First-principles data

adsorbate-free Cu(100), surface Cu atom (bonded to 8 Cu, and to S of the adsorbate; 0.1 Å above the adsorbate-free surface's top heavy atom) beside intact adsorbed H2S, coverage 0.99 per nm²; r2SCAN on r2SCAN+rVV10 geometries; ground-state q_Bader(Cu): 0.10 e; Bader charge on Cu in the core-hole state, including the charge of the hole: 0.59 e